Calculated properties

Compound	Symmetry	Case	Method	Calculated minimum direct band gap [eV]
Sr2AgAuO4	No. 12	+1% (100) biaxial strain, out-of-plane dimension fixed	TASK	1.516